First-principles data

formula, space group, system, experiment, functional, remark, result
CsPtTl4, Pmma, -, -, r²SCAN, -, total magnetic moment per atom 0.00 μ_B/atom
CdAlSbS, R3m, (11-20) surface, -, r2SCAN+rVV10, -, surface formation energy 0.59 J/m2
Ta3Ni7, P-1, "(1-10) surface, no spin", -, r2SCAN+rVV10, -, work function 4.72 eV
Ti4NbCo5, P4/mmm, -, -, "r2SCAN, from the optical spectrum", -, "ω_p,intra 3.84 eV"
AgHg2AlTe4, I-42m, -, -, HSEsol, -, total magnetic moment per atom 0.00 μ_B/atom
Ca6SeS5, C2/m, -, -, HSE, -, calculated energy gap 3.31 eV
MnPt3O6, Cmmm, -, -, r2SCAN+U, -, bulk modulus 217 GPa
Sr3Cu4, Cmcm, -, -, r²SCAN, -, cell volume per atom 24.2 Å³/atom
Zr6CN2, P-31m, -, -, r²SCAN, the magnetic order is undecided, absolute spin polarisation at the Fermi level 7 %
Y2Hf2O5S2, I4/mmm, (001) surface, -, r²SCAN, -, valence band maximum below the vacuum level 6.93 eV
Tb2NiMnO6, P21/c, -, -, r2SCAN+U, 4f moments left out, total magnetic moment per atom 0.50 μ_B/atom
Fe8Ga2Ge, C2/m, -, -, r²SCAN, -, shear modulus G 41 GPa; Young modulus 112 GPa
orthorhombic AgInS2, -, -, -, "HSE06, with r2SCAN's spin-orbit correction", -, calculated photodiode band gap 1.59 eV
Ta8Os, I4/mmm, -, -, r2SCAN+rVV10, -, theoretical density 17.44 g/cm^3; E_hull (compound itself excluded from the hull) 8 meV/atom; E_coh 8.53 eV per atom; density of states at the Fermi level 0.88 per eV per atom
CaBi2Se4, R-3m, -, -, r²SCAN, -, theoretical density 6.27 g/cm^3; E_hull (compound itself excluded from the hull) 17 meV/atom; E_coh 3.35 eV per atom
ordered Mg0.25Cd0.5Zn0.25Se, I-4, -, -, "derived from AMSET without the carriers' screening of phonons (r2SCAN's bands fitted to HSE06's, with spin-orbit coupling), and from the phonons' Boltzmann equation (r2SCAN+rVV10)", -, "figure of merit zT at 900 K and optimal electron doping, with κ_l scaled from its 300 K value 0.245"
Ba3Au2O, Cmcm, -, -, r2SCAN+rVV10, -, shear modulus G 9 GPa; Young modulus 25 GPa
Ba2HfTiO6, P4/mmm, "gap: HSE06, wavelength: 193, thickness: 500", -, r²SCAN, -, calculated E_P at the smallest direct gap 0.00 eV
CuHg2AlTe4, Pmn21, -, -, r2SCAN+rVV10, -, enthalpy of formation -0.27 eV per atom
K2MoF5, C2/c, -, -, HSE06 with independent particles, -, "Abbe value based on the HSE06 electronic structure 71.1; electronic dielectric constant ε_∞ (HSE06, IPA) 2.09; α at 193 nm based on the HSE06 electronic structure 1.67 per μm"
hexagonal Li2O2(10-11) slab, -, -, -, r²SCAN, -, surface formation energy 0.89 J/m2
AgMgInSe3, C222, -, -, HSE, -, calculated energy gap 1.46 eV
rhombohedral BiFeO3, R3c, -, -, derived from displacements and Berry phases for the dielectric response (r2SCAN+U), -, wavenumber of the lowest infrared-active vibration 80 cm-1
Sc4Al4O11, P1, "temperature: 300, grain: 20, mass of: Sc, mass: 88.9", -, "Boltzmann equation in r2SCAN, with Sc's mass set to 88.9", -, "orientationally averaged lattice thermal conductivity κ_lat with boundary scattering in 20 nm grains and the mass of one element changed (r²SCAN-BTE, T = 300 K) 2.99 W/(m K)"
Ca3Pd2Ga2, Pbcm, "wavelength: 633, thickness: 10", -, GGA-PBEsol, -, CIE 1976 colour parameter b* 10; CIELAB chroma 11; solar absorption efficiency of a flat surface 34 %; daylight transmittance at a film thickness of 10 nm 37 %; bandwidth of hyperbolic dispersion 0.00 eV; difference in reflectivity between polarization directions at a wavelength of 633 nm 16 points
Fe3Al13, R3c, -, -, r²SCAN, -, electron-phonon resistivity at 300 K 187.1 μΩ-cm
ZnPtF6, R-3, -, "density 6.31 g/cm³ (LiSbF6 type, powder)", r²SCAN, -, theoretical density 6.32 g/cm^3; E_hull (compound itself excluded from the hull) -85 meV/atom; E_coh 3.51 eV per atom
PdTeI2, P21/m, -, -, r2SCAN+rVV10, -, cell volume per atom 30.7 Å³/atom
Zr3SiO8, I-42m, -, -, DD-RSH-CAM with spin-orbit coupling, -, calculated energy gap 6.74 eV
LiNbN2, Pnma, -, -, r²SCAN, -, "aa component of the lattice thermal conductivity tensor at 300 K (BTE with r2SCAN force constants) 7.07 W/(m K); component of the lattice thermal conductivity tensor along b at 300 K (DFT-r2SCAN, BTE) 13.73 W/(m K); c-axis lattice thermal conductivity at 300 K from the Boltzmann transport equation with r2SCAN 5.78 W/(m K); phonon mean-free-path at a normalised accumulated thermal conductivity of 0.5 at 300 K (Peierls–Boltzmann equation, r²SCAN) 28.0 nm; isotope-pure κ_ph at T = 300 K, averaged over directions (BTE, r2SCAN) 8.92 W/(m K); 4-phonon to total scattering rate ratio for heat-carrying modes (phonon BTE, r2SCAN, 300 K) 11.6 %"
Mg5Ta3N8, R-3m, -, -, r²SCAN, -, photon-energy span of the optically clear window above the lowest-lying plasmon mode 0.25 eV; bandwidth of hyperbolic dispersion 0.11 eV; CIELAB chroma 8; lightness in CIE L*a*b* colour space 53; CIELAB red–green component -2; CIE 1976 colour parameter b* -8
Mg2AuTaO6(12-1) slab, P21/m, -, -, r²SCAN, -, valence band maximum below the vacuum level 7.25 eV